Calculated properties

Ag₂Au₃ (I4/mmm, No. 139), neutral antisite Ag on the Au sublattice (Ag_Au) (next to 8 Ag and 4 Au), 25-atom cell, Ag-rich by r2SCAN+SOC (remark: doubtful: it includes the strain energy of another functional's geometry) -> defect formation energy -0.03 eV
Na₂O₃S (P3̄, No. 147), neutral Na monovacancy (V_Na) (site 3 of 3), 36-atom cell by r2SCAN meta-GGA -> net spin magnetisation per cell 1 μB, highest spin moment of any atom 0.139 μB
Pb₇S₅Se₂ (I4/mmm, No. 139), neutral Se monovacancy (V_Se), 28-atom cell, from the pure elements by DFT-LDA (remark: doubtful: it includes the strain energy of another functional's geometry) -> defect formation energy 2.09 eV
HfN₄Zr₃ (110) surface (P4/mmm, No. 123), 4.5 Å film by r2SCAN meta-GGA (remark: doubtful) -> electronic DOS in a window of about ±0.2 eV centered on the Fermi energy 0.380 states/eV per atom
AlGa₂Li₃S₆ (Cm, No. 8) by GGA-PBEsol -> mass density 2.982 g cm⁻³, average nearest-neighbor distance ⟨dNN⟩ 2.406 Å, unit cell dimension a 6.136 Å, lattice parameter b 10.62 Å, cell length c 6.804 Å, β (conventional cell) 107.6 °
2H-BaNiO₃ (P6₃/mmc, No. 194), O-site Be (Be_O), 1 in 18 by r2SCAN meta-GGA -> net spin magnetisation per cell 2 μB, highest spin moment of any atom 0.502 μB
HfZr3S6 (C2/m), (010) surface, 5.3 Å film by r2SCAN meta-GGA -> electronic DOS in a window of about ±0.2 eV centered on the Fermi energy 0.438 states/eV per atom
Na4Al2Sc2Te3Se5 (Cm) by PET-OMat-S (machine-learned potential) -> mean atomic volume 25.1 Å³/atom